Relaxed structures from a DFT study of Al(CH3)2Cl adsorbed on Al-terminated Al3Ti(110) precovered with 10.0 Cl per nm²

They can include metastable forms and reference structures, such as a clean host or a free molecule. Learned potentials proposed many of the starting structures, and made any amorphous part.

A slab (Al66Cl14Ti18), relaxed in rev-vdW-DF2 with the first 48 atoms held:
98
Lattice="10.842 0 0 -2.7105 12.9145 0 0 0 25" pbc="T T F"
Al 1.355 2.152 6
Al 4.066 2.152 6
Al 6.776 2.152 6
Al 9.487 2.152 6
Al -1.355 6.457 6
Al 1.355 6.457 6
Al 4.066 6.457 6
Al 6.776 6.457 6
Al -1.355 10.762 6
Al 1.355 10.762 6
Al 4.066 10.762 6
Al 6.776 10.762 6
Al 0 0 7.355
Ti 2.711 0 7.355
Al 5.421 0 7.355
Ti 8.132 0 7.355
Ti 0 4.305 7.355
Al 2.71 4.305 7.355
Ti 5.421 4.305 7.355
Al 8.132 4.305 7.355
Al 0 8.61 7.355
Ti 2.711 8.61 7.355
Al 5.421 8.61 7.355
Ti 8.131 8.61 7.355
Al 1.355 2.152 8.71
Al 4.066 2.152 8.71
Al 6.776 2.152 8.71
Al 9.487 2.152 8.71
Al -1.355 6.457 8.71
Al 1.355 6.457 8.71
Al 4.066 6.457 8.71
Al 6.776 6.457 8.71
Al -1.355 10.762 8.71
Al 1.355 10.762 8.71
Al 4.066 10.762 8.71
Al 6.776 10.762 8.71
Ti 0 0 10.066
Al 2.711 0 10.066
Ti 5.421 0 10.066
Al 8.132 0 10.066
Al 0 4.305 10.066
Ti 2.71 4.305 10.066
Al 5.421 4.305 10.066
Ti 8.132 4.305 10.066
Ti 0 8.61 10.066
Al 2.711 8.61 10.066
Ti 5.421 8.61 10.066
Al 8.131 8.61 10.066
Al 4.085 2.172 11.405
Al 6.759 2.17 11.409
Al 4.07 6.431 11.425
Al -1.359 6.484 11.425
Al 1.355 6.457 11.405
Al 6.776 6.457 11.443
Al -1.374 10.742 11.407
Al 6.794 10.744 11.407
Al 1.375 2.159 11.49
Al 9.474 2.152 11.485
Al 1.335 10.756 11.49
Al 4.079 10.761 11.485
Ti 2.709 0.001 12.783
Al 5.417 0.075 12.791
Ti -0.001 4.334 12.766
Ti 5.421 4.319 12.803
Al 8.134 4.341 12.777
Al 2.706 4.377 12.781
Al 0.005 8.537 12.781
Ti 2.711 8.58 12.766
Al 5.419 8.573 12.777
Ti 8.132 8.595 12.803
Al 8.134 12.839 12.791
Ti 5.421 12.913 12.781
Al 3.698 2.208 14.028
Al 7.117 2.184 14.044
Al -0.985 10.704 14.032
Al 6.439 10.73 14.04
Al 9.491 6.352 14.249
Al 1.355 6.456 14.222
Al 4.061 6.56 14.249
Al 6.776 6.456 14.27
Cl -0.002 2.982 14.816
Cl 2.716 9.93 14.816
Al 1.519 0.931 14.931
Al 9.323 0.93 14.925
Al 1.185 11.998 14.933
Al 4.224 11.968 14.92
Cl 5.407 3.271 15.255
Cl 8.139 9.639 15.255
Cl 8.103 5.537 15.993
Cl 2.737 5.592 15.952
Cl -0.026 7.317 15.952
Cl 5.448 7.377 15.992
Cl 2.7 2.1 16.444
Cl 8.122 2.098 16.427
Cl 0.007 10.805 16.433
Cl 5.429 10.819 16.432
Cl -0.005 0.12 16.486
Cl 2.714 12.791 16.486

A slab (Al67C2Cl15H6Ti18), relaxed in rev-vdW-DF2 with the first 48 atoms held:
108
Lattice="10.842 0 0 -2.7105 12.9145 0 0 0 30" pbc="T T F"
Al 1.355 2.152 6
Al 4.066 2.152 6
Al 6.776 2.152 6
Al 9.487 2.152 6
Al -1.355 6.457 6
Al 1.355 6.457 6
Al 4.066 6.457 6
Al 6.776 6.457 6
Al -1.355 10.762 6
Al 1.355 10.762 6
Al 4.066 10.762 6
Al 6.776 10.762 6
Al 0 0 7.355
Ti 2.711 0 7.355
Al 5.421 0 7.355
Ti 8.132 0 7.355
Ti 0 4.305 7.355
Al 2.71 4.305 7.355
Ti 5.421 4.305 7.355
Al 8.132 4.305 7.355
Al 0 8.61 7.355
Ti 2.711 8.61 7.355
Al 5.421 8.61 7.355
Ti 8.131 8.61 7.355
Al 1.355 2.152 8.71
Al 4.066 2.152 8.71
Al 6.776 2.152 8.71
Al 9.487 2.152 8.71
Al -1.355 6.457 8.71
Al 1.355 6.457 8.71
Al 4.066 6.457 8.71
Al 6.776 6.457 8.71
Al -1.355 10.762 8.71
Al 1.355 10.762 8.71
Al 4.066 10.762 8.71
Al 6.776 10.762 8.71
Ti 0 0 10.066
Al 2.711 0 10.066
Ti 5.421 0 10.066
Al 8.132 0 10.066
Al 0 4.305 10.066
Ti 2.71 4.305 10.066
Al 5.421 4.305 10.066
Ti 8.132 4.305 10.066
Ti 0 8.61 10.066
Al 2.711 8.61 10.066
Ti 5.421 8.61 10.066
Al 8.131 8.61 10.066
Al -1.39 10.75 11.326
Al 6.755 2.182 11.409
Al 1.357 6.449 11.402
Al 4.063 6.436 11.425
Al 6.769 6.473 11.439
Al 9.469 6.473 11.412
Al 6.787 10.76 11.418
Al 1.374 2.15 11.501
Al 4.076 2.156 11.466
Al 9.475 2.176 11.471
Al 1.342 10.741 11.481
Al 4.081 10.761 11.51
Al -0.002 8.487 12.748
Al 5.442 0.026 12.81
Ti 8.171 0.06 12.776
Ti -0.014 4.333 12.799
Ti 5.407 4.328 12.8
Al 2.689 4.39 12.764
Al 8.107 4.375 12.766
Ti 2.695 8.584 12.79
Al 5.403 8.576 12.794
Ti 8.12 8.599 12.79
Ti 0.014 12.845 12.817
Al -2.676 12.868 12.818
Al -1.069 10.641 13.834
Al 7.078 2.239 14.049
Al 3.386 2.179 14.114
Al 6.426 10.722 14.058
Al 9.476 6.446 14.24
Al 1.344 6.466 14.218
Al 4.048 6.554 14.246
Al 6.763 6.48 14.277
Al 9.471 1.223 14.812
Al 1.31 11.658 14.8
Cl -0.071 3.195 14.893
Cl 2.509 9.722 15.005
Al 4.426 12.293 14.988
Cl 5.28 3.239 15.182
Al 1.762 0.272 15.315
Cl 8.27 9.701 15.304
Cl 2.696 5.589 15.948
Cl -0.013 7.401 15.941
Cl 8.136 5.606 15.982
Cl 5.421 7.333 16.02
Cl 8.052 2.251 16.305
Cl 5.425 10.702 16.257
Cl 2.603 2.101 16.411
Cl 10.67 0.223 16.543
Cl 2.837 12.84 16.495
Cl -0.025 11.509 16.759
H 3.435 9.742 18.22
H 1.753 9.987 18.759
C 2.806 10.209 18.993
Al 3.134 12.128 19.172
H 4.813 1.566 19.327
Cl 5.196 12.731 19.255
H 3.528 0.33 19.359
C 4.544 0.569 19.709
H 3.042 9.7 19.942
H 4.502 0.648 20.808

A slab (Al67C2Cl15H6Ti18), relaxed in rev-vdW-DF2 with the first 48 atoms held:
108
Lattice="10.842 0 0 -2.7105 12.9145 0 0 0 30" pbc="T T F"
Al 1.355 2.152 6
Al 4.066 2.152 6
Al 6.776 2.152 6
Al 9.487 2.152 6
Al -1.355 6.457 6
Al 1.355 6.457 6
Al 4.066 6.457 6
Al 6.776 6.457 6
Al -1.355 10.762 6
Al 1.355 10.762 6
Al 4.066 10.762 6
Al 6.776 10.762 6
Al 0 0 7.355
Ti 2.711 0 7.355
Al 5.421 0 7.355
Ti 8.132 0 7.355
Ti 0 4.305 7.355
Al 2.71 4.305 7.355
Ti 5.421 4.305 7.355
Al 8.132 4.305 7.355
Al 0 8.61 7.355
Ti 2.711 8.61 7.355
Al 5.421 8.61 7.355
Ti 8.131 8.61 7.355
Al 1.355 2.152 8.71
Al 4.066 2.152 8.71
Al 6.776 2.152 8.71
Al 9.487 2.152 8.71
Al -1.355 6.457 8.71
Al 1.355 6.457 8.71
Al 4.066 6.457 8.71
Al 6.776 6.457 8.71
Al -1.355 10.762 8.71
Al 1.355 10.762 8.71
Al 4.066 10.762 8.71
Al 6.776 10.762 8.71
Ti 0 0 10.066
Al 2.711 0 10.066
Ti 5.421 0 10.066
Al 8.132 0 10.066
Al 0 4.305 10.066
Ti 2.71 4.305 10.066
Al 5.421 4.305 10.066
Ti 8.132 4.305 10.066
Ti 0 8.61 10.066
Al 2.711 8.61 10.066
Ti 5.421 8.61 10.066
Al 8.131 8.61 10.066
Al -1.39 10.75 11.326
Al 6.755 2.182 11.409
Al 1.357 6.449 11.402
Al 4.063 6.435 11.425
Al 6.769 6.472 11.439
Al 9.469 6.473 11.412
Al 6.787 10.76 11.418
Al 1.374 2.15 11.501
Al 4.076 2.156 11.466
Al 9.475 2.176 11.471
Al 1.342 10.741 11.481
Al 4.081 10.761 11.51
Al -0.002 8.487 12.748
Al 5.442 0.026 12.81
Ti 8.171 0.061 12.776
Ti -0.014 4.333 12.799
Ti 5.407 4.328 12.8
Al 2.689 4.39 12.764
Al 8.107 4.374 12.766
Ti 2.695 8.584 12.79
Al 5.403 8.576 12.794
Ti 8.12 8.599 12.79
Ti 0.014 12.846 12.817
Al -2.676 12.868 12.818
Al -1.068 10.641 13.834
Al 7.078 2.238 14.049
Al 3.386 2.179 14.114
Al 6.427 10.723 14.058
Al 9.476 6.446 14.24
Al 1.344 6.466 14.218
Al 4.048 6.555 14.246
Al 6.763 6.48 14.277
Al 9.471 1.223 14.812
Al 1.311 11.659 14.8
Cl -0.072 3.195 14.894
Cl 2.51 9.723 15.003
Al 4.425 12.293 14.988
Cl 5.28 3.238 15.183
Al 1.762 0.272 15.314
Cl 8.271 9.7 15.303
Cl 2.696 5.588 15.948
Cl -0.013 7.401 15.941
Cl 8.136 5.605 15.982
Cl 5.421 7.333 16.02
Cl 8.051 2.249 16.307
Cl 5.428 10.702 16.256
Cl 2.603 2.1 16.411
Cl 10.67 0.222 16.544
Cl 2.837 12.835 16.497
Cl -0.027 11.507 16.758
H 3.469 9.709 18.211
H 1.769 9.943 18.695
C 2.812 10.169 18.965
Al 3.124 12.089 19.168
H 4.773 1.512 19.343
Cl 5.18 12.71 19.262
H 3.505 0.258 19.378
C 4.521 0.509 19.721
H 3.019 9.657 19.919
H 4.487 0.58 20.821

A slab (Al67C2Cl15H6Ti18), relaxed in rev-vdW-DF2 with the first 48 atoms held:
108
Lattice="10.842 0 0 -2.7105 12.9145 0 0 0 30" pbc="T T F"
Al 1.355 2.152 6
Al 4.066 2.152 6
Al 6.776 2.152 6
Al 9.487 2.152 6
Al -1.355 6.457 6
Al 1.355 6.457 6
Al 4.066 6.457 6
Al 6.776 6.457 6
Al -1.355 10.762 6
Al 1.355 10.762 6
Al 4.066 10.762 6
Al 6.776 10.762 6
Al 0 0 7.355
Ti 2.711 0 7.355
Al 5.421 0 7.355
Ti 8.132 0 7.355
Ti 0 4.305 7.355
Al 2.71 4.305 7.355
Ti 5.421 4.305 7.355
Al 8.132 4.305 7.355
Al 0 8.61 7.355
Ti 2.711 8.61 7.355
Al 5.421 8.61 7.355
Ti 8.131 8.61 7.355
Al 1.355 2.152 8.71
Al 4.066 2.152 8.71
Al 6.776 2.152 8.71
Al 9.487 2.152 8.71
Al -1.355 6.457 8.71
Al 1.355 6.457 8.71
Al 4.066 6.457 8.71
Al 6.776 6.457 8.71
Al -1.355 10.762 8.71
Al 1.355 10.762 8.71
Al 4.066 10.762 8.71
Al 6.776 10.762 8.71
Ti 0 0 10.066
Al 2.711 0 10.066
Ti 5.421 0 10.066
Al 8.132 0 10.066
Al 0 4.305 10.066
Ti 2.71 4.305 10.066
Al 5.421 4.305 10.066
Ti 8.132 4.305 10.066
Ti 0 8.61 10.066
Al 2.711 8.61 10.066
Ti 5.421 8.61 10.066
Al 8.131 8.61 10.066
Al 6.745 2.14 11.324
Al 4.061 2.146 11.413
Al 1.353 6.442 11.427
Al 4.06 6.432 11.434
Al -1.358 10.812 11.413
Al 6.812 10.818 11.381
Al 1.372 2.149 11.48
Al 9.464 2.152 11.457
Al -1.359 6.483 11.469
Al 1.336 10.761 11.483
Al 4.092 10.776 11.478
Al 6.765 6.465 11.566
Ti 8.166 0.035 12.745
Ti -0.022 4.315 12.708
Al 2.688 4.328 12.681
Al 8.104 4.293 12.732
Ti 2.753 8.588 12.73
Al -0.083 8.696 12.73
Al 5.558 8.779 12.728
Al 5.402 0.082 12.793
Ti 5.413 4.266 12.779
Ti 2.688 0.027 12.861
Al 0.018 0.068 12.888
Ti 8.156 8.617 12.918
Al 7.014 2.125 13.868
Al 3.643 2.209 14.045
Al -1.219 10.746 14.101
Al 6.819 10.784 14.074
Al 4.101 5.939 14.24
Al -1.327 6.403 14.246
Al 1.279 5.681 14.475
Al 6.747 6.56 14.48
Cl 2.679 10.46 14.545
Cl 1.249 7.983 14.613
Cl -0.325 2.94 14.723
Cl 4.326 8.168 14.716
Al 4.396 11.986 14.87
Al 9.176 1.072 15.025
Al 1.639 0.842 15.25
Cl 5.46 2.983 15.307
Al 1.057 12.125 15.296
Cl 8.068 4.856 15.481
Al 8.101 8.44 15.887
Cl 2.399 2.896 15.99
Cl -0.117 10.264 16.141
Cl 2.839 5.872 16.244
Cl 5.665 10.681 16.25
Cl 10.719 0.146 16.494
Cl 3.009 12.668 16.537
H 5.796 6.155 16.577
Cl -0.91 7.027 16.552
C 6.436 7.057 16.575
Cl 8.137 1.874 16.804
H 5.8 7.883 16.92
Cl 2.838 0.18 17.243
H 7.181 6.811 17.352
H 8.215 10.531 17.512
C 8.095 9.446 17.606
H -1.902 9.069 18.201
H 7.169 9.256 18.168

A slab (Al67C2Cl15H6Ti18), relaxed in rev-vdW-DF2 with the first 48 atoms held:
108
Lattice="10.842 0 0 -2.7105 12.9145 0 0 0 30" pbc="T T F"
Al 1.355 2.152 6
Al 4.066 2.152 6
Al 6.776 2.152 6
Al 9.487 2.152 6
Al -1.355 6.457 6
Al 1.355 6.457 6
Al 4.066 6.457 6
Al 6.776 6.457 6
Al -1.355 10.762 6
Al 1.355 10.762 6
Al 4.066 10.762 6
Al 6.776 10.762 6
Al 0 0 7.355
Ti 2.711 0 7.355
Al 5.421 0 7.355
Ti 8.132 0 7.355
Ti 0 4.305 7.355
Al 2.71 4.305 7.355
Ti 5.421 4.305 7.355
Al 8.132 4.305 7.355
Al 0 8.61 7.355
Ti 2.711 8.61 7.355
Al 5.421 8.61 7.355
Ti 8.131 8.61 7.355
Al 1.355 2.152 8.71
Al 4.066 2.152 8.71
Al 6.776 2.152 8.71
Al 9.487 2.152 8.71
Al -1.355 6.457 8.71
Al 1.355 6.457 8.71
Al 4.066 6.457 8.71
Al 6.776 6.457 8.71
Al -1.355 10.762 8.71
Al 1.355 10.762 8.71
Al 4.066 10.762 8.71
Al 6.776 10.762 8.71
Ti 0 0 10.066
Al 2.711 0 10.066
Ti 5.421 0 10.066
Al 8.132 0 10.066
Al 0 4.305 10.066
Ti 2.71 4.305 10.066
Al 5.421 4.305 10.066
Ti 8.132 4.305 10.066
Ti 0 8.61 10.066
Al 2.711 8.61 10.066
Ti 5.421 8.61 10.066
Al 8.131 8.61 10.066
Al 4.099 2.162 11.335
Al 6.761 2.154 11.399
Al 4.085 6.442 11.414
Al 6.784 6.442 11.439
Al -1.352 6.48 11.424
Al 1.354 6.466 11.402
Al 6.799 10.735 11.409
Al 1.37 2.173 11.48
Al 9.469 2.155 11.504
Al 4.077 10.74 11.472
Al -1.364 10.759 11.471
Al 1.337 10.765 11.504
Al 2.715 4.433 12.745
Al 5.383 0.041 12.819
Ti 2.693 0.069 12.825
Ti 0.017 4.328 12.794
Ti 5.433 4.312 12.789
Al 8.151 4.34 12.796
Al 0.022 8.527 12.765
Al 5.447 8.542 12.767
Ti 2.726 8.581 12.8
Ti 8.146 8.587 12.801
Ti 5.38 12.86 12.782
Al 8.111 12.898 12.801
Al 3.744 2.276 13.846
Al 7.11 2.179 14.01
Al 6.483 10.679 14.049
Al -0.667 10.742 14.125
Al -1.336 6.364 14.245
Al 1.37 6.454 14.219
Al 4.08 6.464 14.245
Al 6.789 6.439 14.279
Al 4.088 11.69 14.817
Al 1.369 1.185 14.866
Cl 2.804 9.713 14.899
Al 9.139 0.608 14.995
Cl 0.227 3.186 14.988
Cl 8.285 9.683 15.183
Cl 5.308 3.182 15.293
Al 0.968 12.652 15.321
Cl 2.731 5.511 15.941
Cl 8.129 5.587 16.024
Cl 0.017 7.317 15.954
Cl 5.418 7.318 15.985
Cl 8.182 2.242 16.297
Cl 5.523 10.685 16.314
Cl 0.136 10.807 16.406
Cl 10.739 0.131 16.487
Cl 2.904 12.696 16.548
Cl 2.766 1.4 16.78
H 6.44 4.277 18.51
H 9.918 4.251 18.518
H -0.136 2.654 18.616
H 5.633 2.688 18.606
Al 8.168 2.421 18.977
C 6.428 3.313 19.044
C 9.919 3.289 19.055
Cl 8.147 0.294 19.302
H -0.627 3.495 20.096
H 6.132 3.523 20.085

A slab (Al67C2Cl15H6Ti18), relaxed in rev-vdW-DF2 with the first 48 atoms held:
108
Lattice="10.842 0 0 -2.7105 12.9145 0 0 0 30" pbc="T T F"
Al 1.355 2.152 6
Al 4.066 2.152 6
Al 6.776 2.152 6
Al 9.487 2.152 6
Al -1.355 6.457 6
Al 1.355 6.457 6
Al 4.066 6.457 6
Al 6.776 6.457 6
Al -1.355 10.762 6
Al 1.355 10.762 6
Al 4.066 10.762 6
Al 6.776 10.762 6
Al 0 0 7.355
Ti 2.711 0 7.355
Al 5.421 0 7.355
Ti 8.132 0 7.355
Ti 0 4.305 7.355
Al 2.71 4.305 7.355
Ti 5.421 4.305 7.355
Al 8.132 4.305 7.355
Al 0 8.61 7.355
Ti 2.711 8.61 7.355
Al 5.421 8.61 7.355
Ti 8.131 8.61 7.355
Al 1.355 2.152 8.71
Al 4.066 2.152 8.71
Al 6.776 2.152 8.71
Al 9.487 2.152 8.71
Al -1.355 6.457 8.71
Al 1.355 6.457 8.71
Al 4.066 6.457 8.71
Al 6.776 6.457 8.71
Al -1.355 10.762 8.71
Al 1.355 10.762 8.71
Al 4.066 10.762 8.71
Al 6.776 10.762 8.71
Ti 0 0 10.066
Al 2.711 0 10.066
Ti 5.421 0 10.066
Al 8.132 0 10.066
Al 0 4.305 10.066
Ti 2.71 4.305 10.066
Al 5.421 4.305 10.066
Ti 8.132 4.305 10.066
Ti 0 8.61 10.066
Al 2.711 8.61 10.066
Ti 5.421 8.61 10.066
Al 8.131 8.61 10.066
Al -1.359 10.754 11.308
Al 4.07 2.167 11.435
Al 9.469 2.166 11.365
Al 1.356 6.441 11.425
Al 6.784 6.452 11.437
Al 6.733 2.151 11.452
Al 9.468 6.448 11.484
Al 4.096 6.451 11.45
Al 1.327 10.727 11.519
Al 4.061 10.773 11.525
Al 6.776 10.775 11.492
Al 1.36 2.195 11.576
Al 8.166 4.152 12.736
Ti 0.007 4.372 12.744
Al 5.441 8.618 12.741
Al 8.082 12.905 12.746
Ti 8.077 0.034 12.77
Ti 5.457 4.335 12.758
Al 2.764 4.512 12.757
Al 0.019 8.515 12.82
Ti 2.722 8.515 12.806
Ti 8.177 8.627 12.791
Ti -0.061 12.889 12.774
Al 2.635 12.88 12.785
Al -1.428 10.755 13.852
Al 9.711 2.121 14.028
Al 3.582 2.278 14.067
Al 7.6 6.36 14.05
Al 7.05 2.081 14.195
Al 1.456 7.005 14.655
Al 1.252 1.086 14.808
Al 4.098 7.416 14.837
Al 6.875 9.468 14.895
Al 0.868 11.798 14.877
Cl 0.163 5.149 14.989
Cl 5.513 5.576 14.986
Cl 2.674 10.124 14.989
Cl 6.118 11.681 15.04
Al 3.896 12.227 15.006
Al -1.616 8.217 15.263
Cl 5.313 2.442 15.653
Cl 8.601 2.646 16.02
Cl 2.201 2.838 15.963
Cl 8.333 6.29 16.294
Cl 0.292 8.142 16.444
Cl 5.287 8.62 16.422
Cl 2.868 6.316 16.488
Cl 0.372 0.289 16.842
Cl 8.259 9.684 16.823
Cl 0.595 11.467 17.142
Cl 3.732 12.597 17.103
H 3.844 1.737 18.207
Al -0.727 12.868 18.487
C 3.058 1.514 18.941
H 2.446 2.421 19.063
H -2.052 10.815 19.373
C -1.572 11.704 19.802
H 3.552 1.318 19.908
H -2.342 12.262 20.359
H -0.826 11.363 20.538

A slab (Al66Cl14Ti18), relaxed in rev-vdW-DF2 with the first 48 atoms held:
98
Lattice="10.842 0 0 -2.7105 12.9145 0 0 0 30" pbc="T T F"
Al 1.355 2.152 6
Al 4.066 2.152 6
Al 6.776 2.152 6
Al 9.487 2.152 6
Al -1.355 6.457 6
Al 1.355 6.457 6
Al 4.066 6.457 6
Al 6.776 6.457 6
Al -1.355 10.762 6
Al 1.355 10.762 6
Al 4.066 10.762 6
Al 6.776 10.762 6
Al 0 0 7.355
Ti 2.711 0 7.355
Al 5.421 0 7.355
Ti 8.132 0 7.355
Ti 0 4.305 7.355
Al 2.71 4.305 7.355
Ti 5.421 4.305 7.355
Al 8.132 4.305 7.355
Al 0 8.61 7.355
Ti 2.711 8.61 7.355
Al 5.421 8.61 7.355
Ti 8.131 8.61 7.355
Al 1.355 2.152 8.71
Al 4.066 2.152 8.71
Al 6.776 2.152 8.71
Al 9.487 2.152 8.71
Al -1.355 6.457 8.71
Al 1.355 6.457 8.71
Al 4.066 6.457 8.71
Al 6.776 6.457 8.71
Al -1.355 10.762 8.71
Al 1.355 10.762 8.71
Al 4.066 10.762 8.71
Al 6.776 10.762 8.71
Ti 0 0 10.066
Al 2.711 0 10.066
Ti 5.421 0 10.066
Al 8.132 0 10.066
Al 0 4.305 10.066
Ti 2.71 4.305 10.066
Al 5.421 4.305 10.066
Ti 8.132 4.305 10.066
Ti 0 8.61 10.066
Al 2.711 8.61 10.066
Ti 5.421 8.61 10.066
Al 8.131 8.61 10.066
Al -1.391 10.751 11.332
Al 6.753 2.18 11.403
Al 1.357 6.448 11.4
Al 4.064 6.436 11.423
Al 6.769 6.473 11.44
Al 9.469 6.472 11.411
Al 6.788 10.76 11.422
Al 1.375 2.149 11.504
Al 4.077 2.156 11.467
Al 9.476 2.174 11.471
Al 1.34 10.741 11.48
Al 4.082 10.76 11.505
Al -0.002 8.475 12.745
Al 5.445 0.019 12.801
Ti 8.171 0.057 12.779
Ti -0.014 4.335 12.795
Ti 5.408 4.327 12.799
Al 2.69 4.386 12.766
Al 8.107 4.368 12.767
Ti 2.695 8.586 12.793
Al 5.403 8.578 12.793
Ti 8.123 8.6 12.791
Ti 0.02 12.845 12.823
Al -2.672 12.867 12.823
Al -1.029 10.635 13.84
Al 7.066 2.229 14.035
Al 3.394 2.175 14.116
Al 6.41 10.726 14.065
Al 9.474 6.438 14.239
Al 1.344 6.454 14.215
Al 4.05 6.547 14.242
Al 6.765 6.472 14.276
Al 9.462 1.234 14.807
Cl -0.087 3.198 14.896
Al 1.344 11.718 14.852
Cl 2.5 9.729 14.991
Al 4.421 12.31 15.004
Cl 5.287 3.228 15.187
Al 1.758 0.27 15.31
Cl 8.262 9.718 15.289
Cl -0.018 7.391 15.939
Cl 2.702 5.593 15.954
Cl 8.131 5.587 15.984
Cl 5.428 7.341 16.013
Cl 8.049 2.214 16.343
Cl 5.415 10.726 16.301
Cl 2.59 2.11 16.404
Cl 10.667 0.226 16.541
Cl 2.816 12.792 16.488
Cl -0.046 11.514 16.773
